Computed values

formula & case & functional & remark & result \\
\hline
gas-phase WFCl5 fragmenting into WCl5 and atomic fluorine & - & PBE0-D3(BJ)//ωB97X-D3(BJ) & not checked against measurements & dissociation energy at 0 K 3.72 eV \\
gas-phase ion-pair formation e⁻ + BF3(NCMe) → BF3⁻ + MeCN⁺ + e⁻ & NCMe: acetonitrile & r2SCAN-D4//ωB97X-D3(BJ) & not checked against measurements & 0 K thermochemical threshold energy 12.41 eV \\
A-La2O3 & C-for-La substitution (C_La), charge +3, spin 1, about C1 symmetry, nucleus: O with 1 C at 1.28 Å and 3 La at 2.67 to 3.18 Å, 3.13 Å from the atom with the most spin & PBEsol on HSE06 geometries & a lower, rearranged state exists; not fully relaxed & ¹⁷O hyperfine coupling (Axx + Ayy + Azz)/3 -6.38 MHz; ¹⁷O axial hyperfine parameter b with A∥ = a + 2b -6.78 MHz; spin density integrated over the atom's Voronoi cell 0.094 electrons \\
the aqueous equilibrium [Cu(C2H3O2)(H2O)] + C2H3O2⁻ ⇌ [Cu(C2H3O2)2]⁻ + H2O & ligand, in any protonation state: acetate & DLPNO-CCSD(T)/CBS//B3LYP-D4 plus ωB97M-V/SMD solvation with no outer waters & the same calculation in ωB97M-V/SMD missed its lab check; the method's mean absolute error on like measurements is 9.5 log units & log10 K_assoc at T = 25 °C 5.7 \\
pristine (110) surface of NiAl & reaction MoO2Cl2 → MoO2Cl* + Cl*, 0.92 nm² periodic slab model & rev-vdW-DF2//r2SCAN+rVV10 & r2SCAN+rVV10 missed its lab check on barriers; a higher saddle may lie on the way & transition-state energy referenced to the reactants at infinite separation -2.18 eV \\
reaction RuO(cod)* → Ru(cod)* + O* on Ru(0001) & cod: 1,5-cyclooctadiene & r2SCAN+rVV10//rev-vdW-DF2 & this method puts whole depositions too far uphill & reaction energy E_rxn, non-interacting separate adsorbates -0.22 eV \\
Pca2₁ HfO2 with 6.25% Ti on the cation sites & (001) thin film under -3% biaxial strain, one quasirandom Hf30Ti2O64 supercell & r²SCAN & not checked against measurements & unit-cell dimension a 5.085 Å; b lattice parameter 4.861 Å; cell parameter c 5.143 Å \\
IrO(acac) adsorbed on Ir(211) & acac: acetylacetonate & rev-vdW-DF2 & - & net Bader charge of the adsorbate -0.88 e; ΔWF on adsorption, 1.09 nm² per adsorbate -0.68 eV; ω_max of the adsorbate (harmonic) 3083 cm-1 \\
freestanding 1T-ZrS2 monolayer with one Ti adatom & - & r2SCAN+rVV10 & such values missed their lab check & transition level ε(1+/2+) measured from the VBM 0.65 eV; transition level ε(1+/2+) measured down from the CBM 0.88 eV; absolute (+2/+1) transition level (vacuum level = 0) -6.15 eV; transition level ε(0/1+) measured from the VBM 1.24 eV; transition level ε(0/1+) measured down from the CBM 0.30 eV; absolute (+1/0) transition level (vacuum level = 0) -5.56 eV \\
gas-phase reaction LaMe3 + NH3 → LaMe2(NH2) + CH4 & - & ωB97M(2)//PBE0-D3(BJ) & not checked against measurements; the reactants first form a complex; the barrier from the reactants' complex may be much higher & Δ‡H (one step, 298 K, from separated reactants) -43.0 kJ mol⁻¹ \\
polar orthorhombic (Pca21) HfO2 with In on 6.25% of the cation sites and compensating vacancies on 1.56% of the O sites & (111) film at -2% biaxial strain, one quasi-random Hf30In2O63 cell & r2SCAN+rVV10 & not checked against measurements & average low-frequency dielectric constant at constant strain 19.8; film k value (static, out-of-plane, fixed strain) 21.1; average high-frequency dielectric constant ε∞ 4.70; low-frequency dielectric constant along [100], the long axis, at constant strain 17.5; static dielectric constant along b at fixed strain 20.8; static relative permittivity εr along the polar c-axis at constant strain 21.1 \\
reactant complex of the gas-phase reaction Ru(tmm)(CO)2 + Si(OOH)(OSiH3)3 → RuH(OOSi(OSiH3)3)(tmm)(CO)2 & singlet; second reactant: a molecular model of a hydroperoxide; surface modeled: silica; tmm: trimethylenemethane & PBE0-D3(BJ)//ωB97X-D3(BJ) & not checked against measurements & H − H(separated reactants) at 298 K -142.9 kJ mol⁻¹ \\
[Ru(H2O)6]^3+ + CH4N2S <=> [Ru(CH4N2S)(H2O)5]^3+ + H2O (aqueous) & ligand, in any protonation state: thiourea & ωB97M-V/C-PCM//B3LYP-D4 with no outer waters & the same calculation in ωB97M-V/SMD missed its lab check & log10 K_assoc at T = 25 °C 12.1 \\
HfF4(100) carrying one additional HfF4 formula unit & reaction Hf* + F* + Hhfac(g) → Hf(hfac)* + HF(g) at the added Hf atom (originally bonded to 6 F), in-plane supercell area: 1.52 nm2 & r2SCAN+rVV10 & not checked against measurements & ΔE_rxn for the ligand-uptake step -0.67 eV \\
(2×1) oxygen-covered Mo(110) surface (½ ML in threefold sites) & reaction BuSH → SBu* + H* (by S-H scission, with the H going to the surface's O; BuSH = butanethiol), surface cell area 1.12 nm², p = 10 Pa & transition-state theory on rev-vdW-DF2//r2SCAN+rVV10 & this method missed its lab check on sticking probabilities & log10 of the first-order rate constant for reaction of the adsorbed species, in s⁻¹, at 250 °C 11.1 \\
low-density a-InGaZnO4 (ρ = 5.24 g/cm³) & 9 non-hydroxyl O atoms (those within 4 Å of the defect) at interstitial H (charge +1; as a hydroxyl; nearest metals Ga at 2.4 Å, In at 2.6 Å, Zn at 3.2 Å, Zn at 3.4 Å and Ga at 3.8 Å) & r²SCAN & not checked against measurements; a learned potential made the glass; the structure isn't a minimum in HSE06; without the cell's charged background, about 0.2 eV higher per unit of positive charge & mean O 1s ΔBE (initial state, same atoms, defective minus defect-free) 0.18 eV \\